Computed values

Compound; Functional; r(Al···C) of the scissile bond in the transition structure [Å]; Modulus of the imaginary harmonic frequency of the transition structure on a rigid slab [cm^-1]; net atomic Bader charges summed over the adsorbate in the transition state [e]; Zero-point energy contribution to the forward activation barrier [eV]
dissociation of Al(CH₃CH(CH₂)CH₃)3* into Al(CH₃CH(CH₂)CH₃)2* and CH₃CH(CH₂)CH₃* on Al-terminated Ni₂Al₃(101̄1); rev-vdW-DF2; 2.47; 89; -0.71; -0.02